Simulation summary

| Formula | Symmetry | Case | Method | Remark | Result |
|---|---|---|---|---|---|
| gaseous InH2(OH) | - | name: dihydrido(hydroxo)indium | ωB97M-V without VV10//ωB97X-D3(BJ) | not checked against measurements | orientationally averaged static electronic polarizability 6.26 Å^3 |
| gas-phase oxidative-addition pathway from Ni(PF3)3 + SiH2Cl2 to Ni(SiH2Cl)Cl(PF3)3 | - | - | r²SCAN-D4//ωB97X-D3(BJ) | the same calculation in ωB97M-V missed its lab check on transition metals' reaction enthalpies; a species has a lower, rearranged form | enthalpy change from reactants to products at 298 K -14.2 kJ/mol |
| a free-standing (111) film of 2 cation layers cut from polar orthorhombic (Pca21) HfO2 | - | polar axis c, with 4 × (O replaced by 2 F) on each face per 45 Å² cell, faces named by its polarization as cut | one-shot HSE06 on r²SCAN+rVV10 orbitals and geometries | not checked against measurements; the film left that phase as it relaxed, and what it became depends on the search; the phase may yet survive in DFT; the k-mesh can miss a band edge | ionisation potential at the positive polar surface 9.44 eV; ionization energy of the negative polar surface 9.70 eV; electron affinity of the positive polar surface 2.95 eV; E_ea (negatively polarised face) 3.21 eV; computed band gap (counting any surface states) 6.49 eV |
| a free-standing (110) film of 10 cation layers cut from zinc blende (F-43m) AlN | - | indexed on a 4.4 × 4.4 × 4.4 Å cell, 2×2 cell, with 3 HF taken up on each face per 54 Å² cell | r²SCAN+rVV10 | not checked against measurements | σ_surf along the 6.17 Å cell vector (tension-positive convention) -1.40 N/m; surface stress f_⊥ (perpendicular to the 6.17 Å cell edge, positive for tension) -0.68 N/m; magnitude of the surface stress f_xy (x along the 6.17 Å cell edge) 0.03 N/m |
| wurtzite ZnO | P63mc | Al on Zn's site next to a vacancy of Zn, charge 0, spin 1/2, about C1 symmetry, nucleus: Al with 4 O at 1.73 to 1.80 Å, part of the defect, 5.26 Å from the atom with the most spin | r²SCAN on HSE06 geometries | - | ²⁷Al quadrupolar coupling constant -6.00 MHz; atomic spin population (Voronoi partitioning) 0.000 electrons |
| the gas-phase dissociation BH3(OH2) → BH2(OH2) + H | - | - | r²SCAN-D4//ωB97X-D3(BJ) | not checked against measurements | bond dissociation energy at 0 K 4.16 eV |
| gaseous Sn(C4H9)2(C4H6S2) (C4H9 has SMILES [CH2-]CCC, C4H6S2 has SMILES CC([S-])=C(C)[S-]) | - | from the crystal with space group P-1, 4 formula units per primitive cell | rev-vdW-DF2 | - | dipole moment μ 1.26 D; average length of the Sn–S bonds 2.431 angstrom; average length of the Sn–C bonds 2.185 angstrom |
| single W atom adsorbed on the H-passivated Ge(100)-2×1 surface with one H per dimer atom | - | including any reaction with the surface | HSE06+D3(BJ)//r²SCAN+rVV10 | the same calculation in r2SCAN+rVV10 missed its lab check; it reacts with the surface, and a lower structure may well be missing | binding energy relative to the free atom (positive = bound) 4.12 eV |
| the reaction CFC(O)O* → CC(O)O* + F* on Ru(0001) | - | - | harmonic transition-state theory on RPBE//rev-vdW-DF2 | - | 200 °C forward rate constant, log10(k/s⁻¹) 9.7; 300 °C forward rate constant, log10(k/s⁻¹) 10.3; 400 °C forward rate constant, log10(k/s⁻¹) 10.7; log₁₀(k_−1/s⁻¹), reverse step, per site with θ = 1 for each reacting adsorbate, T = 300 °C 1.6 |
| gas-phase reaction GaPh3 → GaPh2 + Ph | - | - | CCSD(T)//PBE0-D3(BJ) | not checked against measurements | bond dissociation enthalpy (BDE) at 298 K 377.2 kJ/mol |
| TiC(100) (clean surface) | - | reaction H2 → H* + H*, 1.21 nm² cell | RPBE//r²SCAN+rVV10 | not checked against measurements | ΔE_r for forming the adsorbed products from the non-interacting reactants, with the surface annealed -0.56 eV |
| gas-phase reaction Rh(allyl)(chd) → Rh(chd) + allyl | - | chd: 1,3-cyclohexadiene | ωB97M-V//PBE0-D3(BJ) | not checked against measurements; unsure, as CCSD(T) disagrees; a structure keeps a stray imaginary mode | bond dissociation enthalpy (BDE) at 298 K 335.7 kJ/mol; Gibbs free energy of reaction at 298 K and 1 bar 276 kJ/mol; Gibbs free energy of reaction at 500 K and 1 bar 234 kJ/mol; Gibbs free energy of reaction at 700 K and 1 bar 193 kJ/mol |
| dried a-SiO2 slab with a free OH coverage of 1.4 nm⁻² and strained Si exposed at the surface | - | surface O atom (bonded to 2 Si, and to Ru of the adsorbate; 1.8 Å below the adsorbate-free surface's top heavy atom) beside intact adsorbed RuO4, coverage 0.69 per nm² | HSE06 ΔSCF on r²SCAN+rVV10 geometries | its lab check passed, but had no case like this; one small patch, and a learned potential made the glass; the surface is metastable, as it has a lower form | O 1s XPS binding energy referred to the vacuum level of the surface before adsorption and calibrated to a single measured peak 537.49 eV; binding energy offset of the oxygen 1s photoemission peak from the substrate's own peak -0.67 eV |
| β-Si3N4(0001) with 6.0 NH2/nm² and 6.0 NH/nm² | - | band of the rock of CH3 bonded to Si (mixed with the antisymmetric Si-C stretch of CH3 bonded to Si; the 2nd highest in wavenumber of 3 such; 2 modes per cell) at the reacting site after the step N-H* + SiMe3Cl → N-SiMe3* + HCl, 1.5 nm² cell | PBEsol | not checked against measurements; the product may have lower forms; rough, from few k-points | sum of the two in-plane components of the infrared intensity per cell 71 km/mol |
| HfSi | Pnma | interstitial Hf, Hf-Hf dumbbell on Hf's site, lowest such form found | RPBE + dilute-defect thermodynamics | not checked against measurements | apparent defect formation energy at 300 °C, stoichiometric composition 8.93 eV; apparent defect formation energy at 300 °C, 0.2 at.% excess Hf 6.93 eV; apparent defect formation energy at 300 °C, 0.2 at.% excess Si 10.37 eV |
| Ga-substituted m-phase Hf0.5Zr0.5O2 (P21/c) with a Ga cation fraction of 6.25% and a compensating O-vacancy fraction of 1.56% | - | clamped to the polar phase's (001) plane at +2% biaxial strain, in its own lowest orientation, one quasi-random Hf15Zr15Ga2O63 cell | r²SCAN | not checked against measurements | energy relative to the polar orthorhombic Pca2_1 film -79.7 meV per formula unit |